First-principles data

formula  space group  case  theory  result  expt.
Ti5Si  R32  -  DFT (r2SCAN)  mass per unit volume 4.58 g/cm^3; energy relative to competing phases 53 meV per atom; cohesive energy per atom 4.99 eV per atom; Fermi-level density of states 0.73 per eV per atom  -
NiPt3O6  Cmmm, No. 65  -  r²SCAN+U  mass per unit volume 11.01 g/cm^3; energy relative to competing phases -21 meV per atom  -
In3Te2  P4/nmm, No. 129  -  r²SCAN+rVV10  mass per unit volume 6.82 g/cm^3; energy relative to competing phases 93 meV per atom; cohesive energy per atom 2.85 eV per atom; Fermi-level density of states 0.41 per eV per atom  -
Mg2NbN3  C2/c  -  DFT (r2SCAN)  mass per unit volume 4.14 g/cm^3; energy relative to competing phases -165 meV per atom; cohesive energy per atom 5.28 eV per atom  -
4H-barium ruthenium trioxide  -  -  DFT (r2SCAN)  mass per unit volume 6.97 g/cm^3; energy relative to competing phases -29 meV per atom; cohesive energy per atom 5.42 eV per atom; Fermi-level density of states 0.33 per eV per atom  -
Ni3Ga  Pm-3m  -  DFT (r2SCAN)  mass per unit volume 9.21 g/cm^3; energy relative to competing phases -23 meV per atom; cohesive energy per atom 4.48 eV per atom; Fermi-level density of states 0.52 per eV per atom  -
La7Cu16ZrO32  P1  -  r²SCANh  mass per unit volume 6.58 g/cm^3; energy relative to competing phases 16 meV per atom  -
ThCu3  Cmcm, No. 63  -  DFT (r2SCAN)  mass per unit volume 10.36 g/cm^3; energy relative to competing phases 10 meV per atom; cohesive energy per atom 4.55 eV per atom; Fermi-level density of states 0.57 per eV per atom  -
ThHf3N5  Cmcm  -  DFT (r2SCAN)  mass per unit volume 11.97 g/cm^3; energy relative to competing phases -32 meV per atom; cohesive energy per atom 7.39 eV per atom; Fermi-level density of states 0.14 per eV per atom  -
TiCu2  Cmcm, No. 63  -  DFT (r2SCAN)  mass per unit volume 7.38 g/cm^3; energy relative to competing phases -9 meV per atom; cohesive energy per atom 4.29 eV per atom; Fermi-level density of states 0.30 per eV per atom  -
In2(CN2)3  R-3c, No. 167  -  DFT (r2SCAN)  mass per unit volume 3.75 g/cm^3; energy relative to competing phases -2 meV per atom; cohesive energy per atom 5.17 eV per atom  -
CsBSe3  P21/c, No. 14  -  DFT (r2SCAN)  mass per unit volume 4.25 g/cm^3; energy relative to competing phases -8 meV per atom; cohesive energy per atom 3.59 eV per atom  -
Dy5SiS5  Cm, No. 8  -  DFT (r2SCAN)  mass per unit volume 6.37 g/cm^3; energy relative to competing phases 52 meV per atom; Fermi-level density of states 0.20 per eV per atom  -
rock-salt calcia  Fm-3m, No. 225  -  r²SCAN+U  mass per unit volume 3.38 g/cm^3  density 3.4 g/cm³ (298 K)
KPd5As3  Cmcm, No. 63  -  DFT (r2SCAN)  mass per unit volume 7.83 g/cm^3; energy relative to competing phases -19 meV per atom; cohesive energy per atom 3.80 eV per atom; Fermi-level density of states 0.44 per eV per atom  -
Cs4PrSc3P8S28  C2, No. 5  -  HSEsol  mass per unit volume 2.76 g/cm^3; energy relative to competing phases 15 meV per atom  -
ZnAl2S4 (zinc aluminum sulfide)  I-4, No. 82  -  r²SCAN+rVV10  mass per unit volume 2.86 g/cm^3; cohesive energy per atom 4.27 eV per atom  ZnAl2S4 (wurtzite, P63mc): density 2.65 g/cm³
RbMo3Te3  P63/m, No. 176  -  DFT (r2SCAN)  mass per unit volume 6.26 g/cm^3; energy relative to competing phases -77 meV per atom; cohesive energy per atom 4.10 eV per atom  -
Si4TeS  P21/m  no spin  r²SCAN+rVV10  mass per unit volume 3.22 g/cm^3; cohesive energy per atom 4.18 eV per atom; Fermi-level density of states 0.104 per eV per atom  -
Rh17S15  Pm-3m, No. 221  -  DFT (r2SCAN)  mass per unit volume 7.53 g/cm^3; energy relative to competing phases -45 meV per atom; cohesive energy per atom 4.83 eV per atom; Fermi-level density of states 0.44 per eV per atom  -
Ge7RuF32  I-43m, No. 217  -  optB86b-vdW  mass per unit volume 3.20 g/cm^3; energy relative to competing phases 51 meV per atom  -
DyPdGa  Pnma, No. 62  -  DFT (r2SCAN)  mass per unit volume 9.67 g/cm^3; energy relative to competing phases -38 meV per atom; Fermi-level density of states 0.54 per eV per atom  -
CaAu2Si  P21/c  -  DFT (r2SCAN)  mass per unit volume 9.77 g/cm^3; energy relative to competing phases 28 meV per atom; cohesive energy per atom 4.00 eV per atom; Fermi-level density of states 0.24 per eV per atom  -
La4Ge3  I-43d, No. 220  -  DFT (r2SCAN)  mass per unit volume 6.19 g/cm^3; energy relative to competing phases -49 meV per atom; cohesive energy per atom 4.88 eV per atom; Fermi-level density of states 0.03 per eV per atom  -